Formula, Space group, Method, Result
GaCrSbO6, No. 102, r²SCAN+U, mean Bader basin volume V_Bader of Ga 6.9 Å3; mean Bader basin volume V_Bader of Cr 6.8 Å3; mean Bader basin volume V_Bader of Sb 8.9 Å3; mean Bader basin volume V_Bader of O 11.7 Å3
LaMn2Ir3, No. 191, r2SCAN, mean Bader basin volume V_Bader of La 20.2 Å3; mean Bader basin volume V_Bader of Mn 11.1 Å3; mean Bader basin volume V_Bader of Ir 20.9 Å3
Ho3Ru2Ge3, No. 63, r2SCAN, mean Bader basin volume V_Bader of Ho 16.8 Å3; mean Bader basin volume V_Bader of Ru 21.6 Å3; mean Bader basin volume V_Bader of Ge 21.3 Å3
YRh4Sn, No. 216, r2SCAN, mean Bader basin volume V_Bader of Y 13.9 Å3; mean Bader basin volume V_Bader of Rh 17.1 Å3; mean Bader basin volume V_Bader of Sn 19.5 Å3
Zr3VZn8, No. 160, r2SCAN, mean Bader basin volume V_Bader of Zr 16.3 Å3; mean Bader basin volume V_Bader of V 14.9 Å3; mean Bader basin volume V_Bader of Zn 15.9 Å3
KCr(SeO4)2, C2/m, r2SCAN, mean Bader basin volume V_Bader of K 20.1 Å3; mean Bader basin volume V_Bader of Cr 7.7 Å3; mean Bader basin volume V_Bader of Se 8.4 Å3; mean Bader basin volume V_Bader of O 15.8 Å3
Ba3Pd2Ga4, No. 187, r2SCAN, mean Bader basin volume V_Bader of Ba 29.1 Å3; mean Bader basin volume V_Bader of Pd 27.5 Å3; mean Bader basin volume V_Bader of Ga 27.3 Å3
Mo3Rh6Pt, No. 11, r2SCAN, mean Bader basin volume V_Bader of Mo 12.9 Å3; mean Bader basin volume V_Bader of Rh 14.6 Å3; mean Bader basin volume V_Bader of Pt 16.3 Å3